2H-tungsten diselenide, complex formed by Re substituting for W and a Se vacancy, 2H polytype, experimental lattice constants, charge state +1 by r2SCAN → W Bader charge averaged over 2 atoms located 2.5 Å from the center of the defect 0.99 e, Se Bader charge averaged over 2 atoms located 2.6 Å from the center of the defect -0.46 e, Q_Se (Bader, single atom at r = 2.7 Å from the defect centre) -0.43 e, Se Bader charge averaged over 2 atoms located 3.4 Å from the center of the defect -0.54 e, W Bader charge averaged over 2 atoms located 3.5 Å from the center of the defect 1.10 e, Se Bader charge averaged over 2 atoms located 3.5 Å from the center of the defect -0.42 e